Computed values

According to PET-OMAD-S (machine-learned potential), Ta₃Mo₅ in I4mm, No. 107 (remark: without LO-TO splitting) has a highest optical phonon frequency at Γ of 248 cm^-1.

At the rVV10 level, a Cd atom occupying a Mo lattice site (CdMo) in molybdic oxide-II in P2₁/m, No. 11 (substituted fraction x = 1/8) shows a ΔE_sub of 10.27 eV.